Computed values

rock-salt MgO, P on the O site, charge state +1, total spin 1, approximate point group D3d by HSE06 hybrid DFT (remark: such values missed their lab check; not corrected for spin contamination) => ZFS parameter D (spin-spin only) 8177 MHz, spin-spin ZFS parameter abs(ESS) 0.00 MHz
α-Al2O3, C on the O site, q = 0, S = 1, approximate C2 symmetry by DD-PBE0 on HSE06 geometries (remark: such values missed their lab check; not corrected for spin contamination; values under 150 MHz may be the supercell's) => ZFS parameter D (spin-spin only) 21390 MHz, spin-spin ZFS parameter abs(ESS) 114 MHz
wurtzite GaN in P63mc, interstitial N, charge +1, spin 1, about Cs symmetry by PBEsol on HSE06 geometries (remark: such values missed their lab check; not corrected for spin contamination; values under 150 MHz may be the supercell's) => ZFS parameter D (spin-spin only) 14385 MHz, spin-spin ZFS parameter abs(ESS) 54 MHz
low quartz (SiO2), complex of a H interstitial defect and a Si-site vacancy, q = +1, S = 1, approximate C1 symmetry by PBEsol on HSE06 geometries (remark: such values missed their lab check; not corrected for spin contamination; values under 150 MHz may be the supercell's) => ZFS parameter D (spin-spin only) 53704 MHz, spin-spin ZFS parameter abs(ESS) 46 MHz
4H-SiC, complex of a Si-site vacancy and Cl on the C site, 4H phase, S = 3/2 center at the Si h site and C k site, net charge +2 e, local symmetry close to Cs by r2SCAN on HSE06 geometries (remark: such values missed their lab check; a state with opposed spins is lower; the ground state is unsure; not corrected for spin contamination; values under 150 MHz may be the supercell's) => ZFS parameter D (spin-spin only) 1390 MHz, spin-spin ZFS parameter abs(ESS) 5 MHz
diamond (C), Al at a substitutional site, net charge +1, S = 1 spin state, roughly trigonal (C_3v) by PBEsol on HSE06 geometries (remark: such values missed their lab check; probably depends on the cell's size; not corrected for spin contamination) => ZFS parameter D (spin-spin only) 832 MHz, spin-spin ZFS parameter abs(ESS) 0.00 MHz
zinc-blende GaP, Ga-site vacancy, q = 0, S = 3/2, approximately Td symmetry by DD-PBE0 on HSE06 geometries (remark: such values missed their lab check; not corrected for spin contamination; values under 150 MHz may be the supercell's) => ZFS parameter D (spin-spin only) 0.00 MHz, spin-spin ZFS parameter abs(ESS) 0.00 MHz
diamond cubic Si in Fd-3m, #227, complex of the vacancy and Al at a substitutional site, charge state -1, total spin 1, approximate point group D3d by r2SCAN on HSE06 geometries (remark: such values missed their lab check; the ground state is unsure; not corrected for spin contamination) => ZFS parameter D (spin-spin only) 193 MHz, spin-spin ZFS parameter abs(ESS) 0.00 MHz
wurtzite AlN in P63mc, #186, Si on the N site, charge state +1, S = 1, approximately Cs symmetry by PBEsol on HSE06 geometries (remark: such values missed their lab check; not corrected for spin contamination; values under 150 MHz may be the supercell's) => ZFS parameter D (spin-spin only) 3910 MHz, spin-spin ZFS parameter abs(ESS) 120 MHz